Calculated properties

* In5Zn (R32), -0.5% (0001) biaxial strain: DFT-r2SCAN (remark: doubtful) strain energy per atom 0.241 meV/atom